Computed values

Task: estimate the r2SCAN+rVV10 result for polar orthorhombic (Pca21) ZrO2 with Sr on 6.25% of the cation sites and Ta on 12.5% of the cation sites (σ = 0, one Zr26Ta4Sr2O64 SQS supercell, coherent polarization reversal with polar/spacer layer exchange) (remark: not checked against measurements).
Answer: energy difference between the reversed and initial states at fixed dopant positions 4.9 meV per formula unit and switched charge density along c divided by two (P_s) 49.1 μC/cm2

Q: What does LDA give for polar orthorhombic (Pca21) Hf0.5Zr0.5O2 with La on 3.12% of the cation sites and H on 1.56% of the anion sites (stress-free, one quasi-random Zr16Hf15LaO63H cell, uniform polarization reversal with the polar and spacer layers swapping roles) (remark: not checked against measurements)?
A: The energy difference between the reversed and initial states at fixed dopant positions is 15.1 meV per formula unit and the switched charge density along c divided by two (P_s) is 54.6 μC/cm2.

Q: What does r2SCAN+rVV10 give for tin-doped Hf0.5Zr0.5O2 in the polar Pca2_1 phase, Sn on 6.25% of cation sites ((111) layer under equibiaxial strain of 0%, one Hf15Zr15Sn2O64 special quasi-random cell, domain-wall-free switching with interchange of spacer and polar sublayers) (remark: not checked against measurements)?
A: The energy difference between the reversed and initial states at fixed dopant positions is 0.1 meV per formula unit, the switched charge density along c divided by two (P_s) is 52.1 μC/cm2 and the P_s (⊥ film plane) is 30.4 μC/cm2.

Q: What does PBEsol give for polar orthorhombic HfO2 (Pca2₁) with N on 3.12% of anion sites, charge-compensated by vacancies on 1.56% of O sites (Hf32O61N2 supercell of a (111) film at +2% biaxial strain, uniform switching path where polar and spacer layers trade places in function) (remark: not checked against measurements)?
A: The energy difference between the reversed and initial states at fixed dopant positions is 26.0 meV per formula unit and the switched charge density along c divided by two (P_s) is 46.0 μC/cm2.